Calculated properties

Compound	Symmetry	Theory	B0 [GPa]
MgV2Rh3	P4/mmm, #123	PET-OMat-S (machine-learned potential)	152